First-principles data

DFT-HSE06 gives CoNiAgAl3 (P4mm) a calculated band gap of 0.00 eV. MS0 predicts that CoAgRu<sub>6</sub> (#10) has a magnetic moment of 0.25 μB/atom. MACE-MPA-0 (machine-learned potential) gives Cs<sub>2</sub>CdF<sub>4</sub> (#139) a volume of 22.4 Å³/atom. MACE-MPA-0 (machine-learned potential) gives Ti3MoCo2Si2Ge (Amm2) a volume of 13.9 Å³/atom.